Within r2SCAN, cadmium silicon diphosphide chalcopyrite (-2.4% strain applied along the [110] axis) is found to have a hole mass (harmonic mean over directions) of 0.312 m_e, an energy relative to the unstrained cell of 4.255 meV/atom and a uniaxial stress, positive in tension of -2.702 GPa. When unstrained CdSiP2 (chalcopyrite, I-42d) is measured, the hole mass is 0.7 m_e.
Within PBEsol, K2Sn4SeS7 (P1) (+3% equibiaxial strain in (010), other strain components zero) (remark: doubtful) is found to have a hole mass (harmonic mean over directions) of 2.587 m_e.
SbRhF6 (R-3) was studied in MS-PBEl, where its hole mass (harmonic mean over directions) equals 4.841 m_e.
C4Cl3CoO4Ge (R3) (at 2 GPa) was studied in r2SCAN+rVV10 (remark: doubtful), where its hole mass (harmonic mean over directions) equals 6.321 m_e.
Al8N2AsP3Sb2 (C2) was studied in SCAN, where its hole mass (harmonic mean over directions) equals 0.921 m_e.
Within r2SCAN+D3(BJ), C5H10N2O5 (C2/c) (under 1 GPa pressure) (remark: doubtful) is found to have a hole mass (harmonic mean over directions) of 8.165 m_e.
rubidium silver gold sulfide (RbAg2AuS2) (C2/m) (ordered, space group C2/m, 33% unlike pairs) was studied in PBEsol, where its hole mass (harmonic mean over directions) equals 0.486 m_e and its energy relative to the C2/m order with 67% unlike pairs equals 6.719 meV/atom.
Within mBEEF, cesium sodium scandium chloride double perovskite ((001) biaxial strain, ε = +2%) (remark: doubtful) is found to have a hole mass (harmonic mean over directions) of 2.073 m_e.
Within AM05, lanthanum scandium aluminum oxide (LaScAl2O6) (P4/mmm) (shear strain of +0.75% between the [100] and [001] directions) is found to have a hole mass (harmonic mean over directions) of 0.764 m_e, an energy relative to the unstrained cell of 0.235 meV/atom and a shear stress of 0.991 GPa.
UO2Cl2 (R-3m) was studied in LDA (remark: doubtful), where its hole mass (harmonic mean over directions) equals 1.852 m_e.
Cu3BrI2 (Imm2) was studied in GFN1-xTB (tight binding), where its hole mass (harmonic mean over directions) equals 1.145 m_e, its shear modulus (Hill average) equals 15.60 GPa, its Young's modulus (Hill average) equals 42.51 GPa, its Poisson's ratio (Hill average) equals 0.363 and its longitudinal speed of sound in a polycrystal equals 3.739 km/s.
cesium sodium lithium bromide (Cs2NaLi2Br5) (P1) (-1.5% strain applied along the [100] axis) was studied in PBEsol, where its hole mass (harmonic mean over directions) equals 1.782 m_e, its energy relative to the unstrained cell equals 0.356 meV/atom and its uniaxial stress, positive in tension equals -0.226 GPa.
Within PBEsol, Nb9AsO25 (P4/n) (+3% uniaxial strain along [110], other dimensions held) is found to have a hole mass (harmonic mean over directions) of 3.483 m_e, an energy relative to the unstrained cell of 10.44 meV/atom and a uniaxial stress, positive in tension of 7.882 GPa.
Ag2Al2S3Te (C2) (+1.6% strain applied along the [001] axis) was studied in r2SCAN (remark: doubtful), where its hole mass (harmonic mean over directions) equals 1.290 m_e.
Within r2SCAN, lutetium copper oxide (LuCuO2) (R-3m) (remark: doubtful) is found to have a hole mass (harmonic mean over directions) of 2.205 m_e.
Rb2AgRhCl6 (Fm-3m) was studied in optB86b-vdW, where its hole mass (harmonic mean over directions) equals 2.742 m_e.
Within vdW-DF2, Al5As4Sb (I-4) (+1.5% uniaxial strain along [001]) is found to have a hole mass (harmonic mean over directions) of 0.165 m_e, an energy relative to the unstrained cell of 1.171 meV/atom and a uniaxial stress, positive in tension of 1.004 GPa.
NaICl2 (P63/mmc) was studied in SOGGA11, where its hole mass (harmonic mean over directions) equals 2.550 m_e, its shear modulus (Hill average) equals 4.49 GPa, its Young's modulus (Hill average) equals 12.16 GPa, its elastic constant C11 equals 18.35 GPa and its elastic constant C12 equals 8.43 GPa.
Within MGGAC, face-centered cubic argon (remark: doubtful) is found to have a hole mass (harmonic mean over directions) of 2.964 m_e.
SnBrI (Pnma) (+1% biaxial strain in the (001) plane) was studied in rVV10, where its hole mass (harmonic mean over directions) equals 0.553 m_e, its energy relative to the unstrained cell equals 0.539 meV/atom and its mean in-plane stress, positive in tension equals 0.245 GPa.
Within rVV10, carbon bisulfide (P42/mnm) (under 6 GPa pressure) (remark: doubtful) is found to have a hole mass (harmonic mean over directions) of 0.578 m_e.
Within r2SCAN, Cs2HgSnS4 (C2) (remark: doubtful) is found to have a hole mass (harmonic mean over directions) of 2.501 m_e.
Within r2SCAN+D3(BJ), InAl3P2SbAs (Cm) (+2% biaxial strain in the (100) plane) is found to have a hole mass (harmonic mean over directions) of 0.247 m_e.
Within r2SCAN, K4CuCl5 (R3m) is found to have a hole mass (harmonic mean over directions) of 4.678 m_e.